Simulation summary

Ti3NbN4 (space group P4/mmm, tetragonal) / PBEsol / mean density of states in a window of roughly ±0.2 eV centred on E_F: 0.423 states/eV per atom
EuSrHfZrO6 (space group F-43m, cubic) / PBE / lattice parameter along the a axis: 8.305 angstrom / ρ: 7.018 g/cc / mean nearest-neighbour distance: 2.243 angstrom / shortest bond length from Zr to its first coordination sphere: 2.086 angstrom / distance from zirconium to the furthest atom in its first coordination sphere: 2.086 angstrom
In3Ga5Se6S2 (space group P3m1, trigonal), +2% biaxial strain parallel to (0001) / HSE06@PBE / computed band-gap energy: 1.1 eV
NbWSe4 (space group P-6m2, hexagonal), -1.2% biaxial strain parallel to (0001) / PBE+D3(BJ) / mean density of states in a window of roughly ±0.2 eV centred on E_F: 0.455 states/eV per atom / E(ε) − E(0): 3.998 meV/atom / avg. in-plane stress (+ = tension): -2.657 GPa
Hf3Ti5N8 (space group P4mm) / SevenNet-l3i5 (machine-learned potential) / bulk modulus: 250 GPa
ZrTaC2 (space group P4/mmm, tetragonal), [001], [110] shear strain component = +6.75% / PBE / lowest ω_opt(Γ) (< 0 if imaginary): 175.7 cm⁻¹
In2Al2As3Sb (space group Pm) / PET-MAD-S 1.6 (machine-learned potential) / formation energy: -0.4 eV per atom
Mg2TiSiO6 (space group R3, rhombohedral) / PBEsol / computed band-gap energy: 3.5 eV
YSc2In2N5 (space group I4/mmm) / r2SCAN / relative energy E_rel (reference: I4mm ordering): -7.716 meV/atom
GeWO5 (space group I4mm), at 8 GPa / GLLB-SC / computed band-gap energy: 3.8 eV
MoCrSi2 (space group P21), -1.6% biaxial strain in the (100) plane / r2SCAN / distance from chromium to the furthest atom in its first coordination sphere: 2.943 angstrom / strain along the (100) plane normal: 1.114 %
SrLaFe2O6 (space group P4/mmm), -1% uniaxial strain along [001] / PBEsol / magnetic moment: 0.6 Bohr magnetons per atom
AlB3N4 (space group Pmm2), at 1.5 GPa / GFN1-xTB (tight binding) (remark: doubtful: it relaxed to a cell whose proportions differ from the given one's by over 8%) / conduction-band effective mass: 1.22 m_e
rutile TaO2 (space group P42/mnm, tetragonal) / PBEsol / mean density of states in a window of roughly ±0.2 eV centred on E_F: 0.409 states/eV per atom
SnSi2CGe2 (space group I-4m2, tetragonal) / PBE / mean density of states in a window of roughly ±0.2 eV centred on E_F: 0.240 states/eV per atom
Hf2ZrSiO8 (space group Cmmm, orthorhombic) / r2SCAN / conduction-band effective mass: 1.05 m_e